DFT results

gas-phase reaction BHBr2 → BBr2 + H | a collision-limit estimate on ωB97M-V//PBE0-D3(BJ) (remark: not checked against measurements) | log10 of an upper bound on the high-pressure rate constant in s⁻¹ (200 °C): -31.7 | log10 of an upper bound on the high-pressure rate constant in s⁻¹ (300 °C): -23.2 | log10 of an upper bound on the high-pressure rate constant in s⁻¹ (400 °C): -17.3
gas-phase reaction BMe2(OMe) → BMe(OMe) + Me | a collision-limit estimate on ωB97M-V//PBE0-D3(BJ) (remark: not checked against measurements) | log10 of an upper bound on the high-pressure rate constant in s⁻¹ (200 °C): -29.6 | log10 of an upper bound on the high-pressure rate constant in s⁻¹ (300 °C): -21.2 | log10 of an upper bound on the high-pressure rate constant in s⁻¹ (400 °C): -15.3
the gas-phase reaction HfH → Hf + H | a collision-limit estimate on PBE0-D3(BJ) (remark: not checked against measurements; spin-orbit coupling is treated only roughly) | log10 of an upper bound on the high-pressure rate constant in s⁻¹ (200 °C): -11.2 | log10 of an upper bound on the high-pressure rate constant in s⁻¹ (300 °C): -6.6 | log10 of an upper bound on the high-pressure rate constant in s⁻¹ (400 °C): -3.4
gas-phase reaction W(CF3)Cl5 → WCl5 + CF3 | a collision-limit estimate on PBE0-D3(BJ) (remark: not checked against measurements; spin-orbit coupling is treated only roughly) | log10 of an upper bound on the high-pressure rate constant in s⁻¹ (200 °C): 11.1 | log10 of an upper bound on the high-pressure rate constant in s⁻¹ (300 °C): 12.5
gas-phase reaction Cu(acac)(NCMe) → Cu(acac) + MeCN, NCMe: acetonitrile, acac: acetylacetonato | a collision-limit estimate on r2SCAN-D4//PBE0-D3(BJ) (remark: not checked against measurements) | log10 of an upper bound on the high-pressure rate constant in s⁻¹ (200 °C): 0.3 | log10 of an upper bound on the high-pressure rate constant in s⁻¹ (300 °C): 3.1 | log10 of an upper bound on the high-pressure rate constant in s⁻¹ (400 °C): 5.1
gas-phase reaction Co(dmae)2 → Co(dmae) + dmae, dmae: 2-dimethylaminoethoxo | a collision-limit estimate on r2SCAN-D4//PBE0-D3(BJ) (remark: not checked against measurements) | log10 of an upper bound on the high-pressure rate constant in s⁻¹ (200 °C): -28.5 | log10 of an upper bound on the high-pressure rate constant in s⁻¹ (300 °C): -19.6 | log10 of an upper bound on the high-pressure rate constant in s⁻¹ (400 °C): -13.4
the gas-phase reaction AlMeF2 → AlMeF + F | a collision-limit estimate on ωB97M-V//PBE0-D3(BJ) (remark: not checked against measurements) | log10 of an upper bound on the high-pressure rate constant in s⁻¹ (200 °C): -55.5 | log10 of an upper bound on the high-pressure rate constant in s⁻¹ (300 °C): -42.7 | log10 of an upper bound on the high-pressure rate constant in s⁻¹ (400 °C): -33.8
gas-phase reaction Zn(SiH3)Cl → Zn(SiH3) + Cl | a collision-limit estimate on r2SCAN-D4//PBE0-D3(BJ) (remark: not checked against measurements) | log10 of an upper bound on the high-pressure rate constant in s⁻¹ (200 °C): -32.5 | log10 of an upper bound on the high-pressure rate constant in s⁻¹ (300 °C): -23.8 | log10 of an upper bound on the high-pressure rate constant in s⁻¹ (400 °C): -17.7
the gas-phase reaction SiF3(NHEt) → SiF3 + NHEt | a collision-limit estimate on r2SCAN-D4//PBE0-D3(BJ) (remark: not checked against measurements) | log10 of an upper bound on the high-pressure rate constant in s⁻¹ (200 °C): -29.2 | log10 of an upper bound on the high-pressure rate constant in s⁻¹ (300 °C): -20.7 | log10 of an upper bound on the high-pressure rate constant in s⁻¹ (400 °C): -14.8
the gas-phase reaction InMe2(NC4H8) → InMe2 + NC4H8, NC4H8: pyrrolidino | a collision-limit estimate on ωB97M-V//PBE0-D3(BJ) (remark: not checked against measurements) | log10 of an upper bound on the high-pressure rate constant in s⁻¹ (200 °C): -9.1 | log10 of an upper bound on the high-pressure rate constant in s⁻¹ (300 °C): -4.0 | log10 of an upper bound on the high-pressure rate constant in s⁻¹ (400 °C): -0.5
gas-phase reaction Ti(CF3)(NMe2)3 → Ti(NMe2)3 + CF3 | a collision-limit estimate on CCSD(T)//PBE0-D3(BJ) (remark: not checked against measurements) | log10 of an upper bound on the high-pressure rate constant in s⁻¹ (200 °C): -15.7 | log10 of an upper bound on the high-pressure rate constant in s⁻¹ (300 °C): -9.6 | log10 of an upper bound on the high-pressure rate constant in s⁻¹ (400 °C): -5.3
gas-phase reaction GaFCl2 → GaCl2 + F | a collision-limit estimate on CCSD(T)//PBE0-D3(BJ) (remark: not checked against measurements) | log10 of an upper bound on the high-pressure rate constant in s⁻¹ (200 °C): -39.1 | log10 of an upper bound on the high-pressure rate constant in s⁻¹ (300 °C): -29.3 | log10 of an upper bound on the high-pressure rate constant in s⁻¹ (400 °C): -22.4
gas-phase reaction [CdI2]2 → 2 CdI2 | a collision-limit estimate on PBE0-D3(BJ) (remark: not checked against measurements) | log10 of an upper bound on the high-pressure rate constant in s⁻¹ (200 °C): 7.1 | log10 of an upper bound on the high-pressure rate constant in s⁻¹ (300 °C): 8.7 | log10 of an upper bound on the high-pressure rate constant in s⁻¹ (400 °C): 9.9
gas-phase reaction AuMe(vtms) → AuMe + SiMe3(vinyl), vtms: vinyltrimethylsilane | a collision-limit estimate on ωB97M-V//PBE0-D3(BJ) (remark: not checked against measurements) | log10 of an upper bound on the high-pressure rate constant in s⁻¹ (200 °C): 3.6 | log10 of an upper bound on the high-pressure rate constant in s⁻¹ (300 °C): 6.1 | log10 of an upper bound on the high-pressure rate constant in s⁻¹ (400 °C): 7.9
gas-phase reaction LaCl3 → LaCl2 + Cl | a collision-limit estimate on ωB97M(2)//PBE0-D3(BJ) (remark: not checked against measurements) | log10 of an upper bound on the high-pressure rate constant in s⁻¹ (200 °C): -40.1 | log10 of an upper bound on the high-pressure rate constant in s⁻¹ (300 °C): -30.2 | log10 of an upper bound on the high-pressure rate constant in s⁻¹ (400 °C): -23.2
gas-phase reaction GaCl2(OAc) → GaCl2 + OAc | a collision-limit estimate on PBE0-D3(BJ) (remark: not checked against measurements) | log10 of an upper bound on the high-pressure rate constant in s⁻¹ (200 °C): -27.1 | log10 of an upper bound on the high-pressure rate constant in s⁻¹ (300 °C): -19.0 | log10 of an upper bound on the high-pressure rate constant in s⁻¹ (400 °C): -13.3
gas-phase reaction MoO2Cl2(OMe2) → MoO2Cl2 + Me2O | a collision-limit estimate on r2SCAN-D4//PBE0-D3(BJ) (remark: not checked against measurements; at the collision or kT/h limit) | log10 of an upper bound on the high-pressure rate constant in s⁻¹ (200 °C): 13.0
gas-phase reaction VCl3(OtBu) → VCl3 + OtBu | a collision-limit estimate on CCSD(T)//PBE0-D3(BJ) (remark: not checked against measurements; the program warned about an electronic state) | log10 of an upper bound on the high-pressure rate constant in s⁻¹ (200 °C): -21.5 | log10 of an upper bound on the high-pressure rate constant in s⁻¹ (300 °C): -14.4 | log10 of an upper bound on the high-pressure rate constant in s⁻¹ (400 °C): -9.4
gas-phase reaction SiCl3(NMe2) → SiCl2(NMe2) + Cl | a collision-limit estimate on CCSD(T)//PBE0-D3(BJ) (remark: not checked against measurements) | log10 of an upper bound on the high-pressure rate constant in s⁻¹ (200 °C): -33.3 | log10 of an upper bound on the high-pressure rate constant in s⁻¹ (300 °C): -24.4 | log10 of an upper bound on the high-pressure rate constant in s⁻¹ (400 °C): -18.3
gas-phase reaction ScCl2(OSiMe3) → ScCl2 + OSiMe3 | a collision-limit estimate on ωB97M(2)//PBE0-D3(BJ) (remark: not checked against measurements) | log10 of an upper bound on the high-pressure rate constant in s⁻¹ (200 °C): -43.6 | log10 of an upper bound on the high-pressure rate constant in s⁻¹ (300 °C): -32.7 | log10 of an upper bound on the high-pressure rate constant in s⁻¹ (400 °C): -25.0
gas-phase reaction MgCpMe → MgCp + Me | a collision-limit estimate on ωB97M-V//PBE0-D3(BJ) (remark: not checked against measurements) | log10 of an upper bound on the high-pressure rate constant in s⁻¹ (200 °C): -13.6 | log10 of an upper bound on the high-pressure rate constant in s⁻¹ (300 °C): -8.1 | log10 of an upper bound on the high-pressure rate constant in s⁻¹ (400 °C): -4.3
gas-phase reaction In(NH2)2(NMe2) → In(NH2)2 + NMe2 | a collision-limit estimate on ωB97M(2)//PBE0-D3(BJ) (remark: not checked against measurements) | log10 of an upper bound on the high-pressure rate constant in s⁻¹ (200 °C): -7.9 | log10 of an upper bound on the high-pressure rate constant in s⁻¹ (300 °C): -3.1 | log10 of an upper bound on the high-pressure rate constant in s⁻¹ (400 °C): 0.2
the gas-phase reaction YCp2(OSiMe3) → YCp2 + OSiMe3 | a collision-limit estimate on CCSD(T)//PBE0-D3(BJ) (remark: not checked against measurements; the program warned about an electronic state) | log10 of an upper bound on the high-pressure rate constant in s⁻¹ (200 °C): -43.4 | log10 of an upper bound on the high-pressure rate constant in s⁻¹ (300 °C): -32.4 | log10 of an upper bound on the high-pressure rate constant in s⁻¹ (400 °C): -24.6
gas-phase reaction Li(OEt) → Li + OEt | a collision-limit estimate on r2SCAN-D4//PBE0-D3(BJ) (remark: not checked against measurements) | log10 of an upper bound on the high-pressure rate constant in s⁻¹ (200 °C): -21.6 | log10 of an upper bound on the high-pressure rate constant in s⁻¹ (300 °C): -14.9 | log10 of an upper bound on the high-pressure rate constant in s⁻¹ (400 °C): -10.2